Simulation summary

Compound, Symmetry, Theory, Result
Ge2Mn2Sc, "I4/mmm, no. 139", r2SCAN + SOC, m_orb(Sc) for M ∥ [0 1 −0.88] -0.002 Bohr magnetons; m_orb(Mn) for M ∥ [0 1 −0.88] 0.013 Bohr magnetons; m_orb(Sc) for M ∥ a -0.002 Bohr magnetons; m_orb(Mn) for M ∥ a 0.014 Bohr magnetons
ClGdTe, "P4/nmm, no. 129", r2SCAN + SOC, m_orb(Gd) for M ∥ a 0.024 Bohr magnetons
AlCoFeNb, "F-43m, no. 216", r2SCAN + SOC, Fe orbital moment for magnetization along the c axis 0.028 Bohr magnetons; m_orb(Fe) for M ∥ a 0.028 Bohr magnetons
AuMnSb2, "Pm, no. 6", r2SCAN + SOC, m_orb(Mn) for M ∥ [0.30 0 1] 0.031 Bohr magnetons; m_orb(Mn) for M ∥ [1 0 0.02] 0.013 Bohr magnetons
AlMn2Pd9, "P4/mmm, no. 123", r2SCAN + SOC, Mn orbital moment for magnetization along the c axis 0.012 Bohr magnetons; m_orb(Mn) for M ∥ a 0.013 Bohr magnetons
Mg3HfFe8, R3m, r2SCAN + SOC, Hf orbital moment for magnetization along the c axis -0.053 Bohr magnetons; m_orb(Hf) for M ∥ a -0.057 Bohr magnetons
CrMn2S6, "C2/m, no. 12", r2SCAN + SOC, m_orb(Mn) for M ∥ [0.52 0 1] 0.002 Bohr magnetons; m_orb(Cr) for M ∥ [0.52 0 1] -0.017 Bohr magnetons; Mn orbital moment for magnetization along the b axis 0.003 Bohr magnetons; Cr orbital moment for magnetization along the b axis -0.020 Bohr magnetons
Al2Fe7Y3, "R-3m, no. 166", r2SCAN + SOC, Al orbital moment for magnetization along the c axis -0.001 Bohr magnetons; m_orb(Al) for M ∥ a -0.003 Bohr magnetons
FeNi3, "Pmmm, no. 47", r2SCAN + SOC, Fe orbital moment for magnetization along the b axis 0.050 Bohr magnetons; Fe orbital moment for magnetization along the c axis 0.056 Bohr magnetons
L10 CoPt, -, r2SCAN + SOC, Pt orbital moment for magnetization along the c axis 0.081 Bohr magnetons; m_orb(Co) for M ∥ a 0.082 Bohr magnetons
FeTa2, "P-3m1, no. 164", r2SCAN + SOC, m_orb(Fe) for M ∥ [0.50 1 −0.95] 0.080 Bohr magnetons; m_orb(Fe) for M ∥ [0.50 1 0.53] 0.073 Bohr magnetons
Au6MnSn, "P4/mmm, no. 123", r2SCAN + SOC, Mn orbital moment for magnetization along the c axis 0.003 Bohr magnetons; m_orb(Mn) for M ∥ a 0.008 Bohr magnetons
FeNi2Pt3, "Cmmm, no. 65", r2SCAN + SOC, Fe orbital moment for magnetization along the c axis 0.089 Bohr magnetons; m_orb(Fe) for M ∥ a 0.077 Bohr magnetons
Cl3Cr3I4Se, "P3m1, no. 156", r2SCAN + SOC, Se orbital moment for magnetization along the c axis 0.010 Bohr magnetons; m_orb(Se) for M ∥ a 0.011 Bohr magnetons
CoInSc2, "P4/mmm, no. 123", r2SCAN + SOC, Sc orbital moment for magnetization along the c axis -0.008 Bohr magnetons; In orbital moment for magnetization along the c axis -0.003 Bohr magnetons; m_orb(In) for M ∥ a -0.002 Bohr magnetons
MnNi6Rh5, Immm, r2SCAN + SOC, Mn orbital moment for magnetization along the b axis 0.022 Bohr magnetons; m_orb(Mn) for M ∥ a 0.019 Bohr magnetons
Mn3Rh2Pt, P-3m1, r2SCAN + SOC, Pt orbital moment for magnetization along the c axis 0.086 Bohr magnetons; m_orb(Pt) for M ∥ a 0.080 Bohr magnetons
C3GdNa3O9, "Ama2, no. 40", r2SCAN + SOC, Gd orbital moment for magnetization along the c axis 0.015 Bohr magnetons; m_orb(Gd) for M ∥ a 0.015 Bohr magnetons
GaMnV, "P63/mmc, no. 194", r2SCAN + SOC, Mn orbital moment for magnetization along the c axis 0.009 Bohr magnetons; m_orb(Mn) for M ∥ a 0.015 Bohr magnetons
InMn2Zr2, "Cmmm, no. 65", r2SCAN + SOC, Mn orbital moment for magnetization along the b axis 0.000 Bohr magnetons; Mn orbital moment for magnetization along the c axis 0.004 Bohr magnetons
Fe10YZr, "Pmmm, no. 47", r2SCAN + SOC, Y orbital moment for magnetization along the c axis -0.006 Bohr magnetons; Zr orbital moment for magnetization along the c axis -0.020 Bohr magnetons; Y orbital moment for magnetization along the b axis -0.005 Bohr magnetons; Zr orbital moment for magnetization along the b axis -0.021 Bohr magnetons
FeGeMn2, "F-43m, no. 216", r2SCAN + SOC, Fe orbital magnetic moment (spin quantization axis along [1 −1 1]) 0.053 Bohr magnetons; Ge orbital magnetic moment (spin quantization axis along [1 −1 1]) -0.002 Bohr magnetons; Fe orbital magnetic moment (spin quantization axis along [110]) 0.051 Bohr magnetons; Ge orbital magnetic moment (spin quantization axis along [110]) 0.001 Bohr magnetons
CuFeLaNi3, "P-6m2, no. 187", r2SCAN + SOC, La orbital moment for magnetization along the c axis -0.010 Bohr magnetons; Fe orbital moment for magnetization along the c axis 0.039 Bohr magnetons; m_orb(La) for M ∥ a -0.006 Bohr magnetons; m_orb(Fe) for M ∥ a 0.055 Bohr magnetons
GeMnZr, "Pnma, no. 62", r2SCAN + SOC, m_orb(Mn) for M ∥ a 0.014 Bohr magnetons; Zr orbital moment for magnetization along the c axis -0.008 Bohr magnetons; Mn orbital moment for magnetization along the c axis 0.010 Bohr magnetons
Mn2RuTe6, "P-31m, no. 162", r2SCAN + SOC, Mn orbital moment for magnetization along the c axis 0.059 Bohr magnetons; Ru orbital moment for magnetization along the c axis 0.087 Bohr magnetons; Te orbital moment for magnetization along the c axis 0.025 Bohr magnetons; Ru orbital magnetic moment (spin quantization axis along [1 −1 0]) 0.051 Bohr magnetons; Te orbital magnetic moment (spin quantization axis along [1 −1 0]) 0.026 Bohr magnetons
Ba3HfMn2O9, "P63/mmc, no. 194", r2SCAN + SOC, Mn orbital moment for magnetization along the c axis -0.015 Bohr magnetons; m_orb(Mn) for M ∥ a -0.017 Bohr magnetons
iron monoaluminide, "P4/mmm, no. 123", r2SCAN + SOC, Fe orbital moment for magnetization along the c axis 0.053 Bohr magnetons; m_orb(Fe) for M ∥ a 0.058 Bohr magnetons
Mn2PtSb6, P-31m, r2SCAN + SOC, Mn orbital moment for magnetization along the c axis 0.025 Bohr magnetons; Sb orbital moment for magnetization along the c axis 0.003 Bohr magnetons; Mn orbital magnetic moment (spin quantization axis along [1 −1 0]) 0.032 Bohr magnetons; Sb orbital magnetic moment (spin quantization axis along [1 −1 0]) 0.002 Bohr magnetons
Mn2Se6Ta, "C2/m, no. 12", r2SCAN + SOC, Mn orbital magnetic moment (spin quantization axis along [4 0 −3]) 0.029 Bohr magnetons; Mn orbital moment for magnetization along the b axis 0.026 Bohr magnetons
Fe2Ir9Zn, "P4/mmm, no. 123", r2SCAN + SOC, m_orb(Fe) for M ∥ a 0.069 Bohr magnetons; Fe orbital moment for magnetization along the c axis 0.077 Bohr magnetons
K2GeVF6, P-1, r2SCAN + SOC, m_orb(V) for M ∥ [0.46 1 −0.28] -0.028 Bohr magnetons; m_orb(V) for M ∥ [−0.81 1 −0.96] -0.028 Bohr magnetons
BaCaMnTe3, "Cmcm, no. 63", r2SCAN + SOC, m_orb(Mn) for M ∥ [1 −0.01 0] 0.037 Bohr magnetons; m_orb(Mn) for M ∥ [0.09 1 0] 0.034 Bohr magnetons